Simulation summary

PBE predicts that Na3VP2Cl2 (Fmm2) has a lattice parameter a of 8.666 Å, a b-axis lattice constant of 8.894 Å, a unit-cell parameter c of 11.96 Å, a D_calc of 1.822 g cm⁻³ and a ⟨dNN⟩ of 2.434 Å.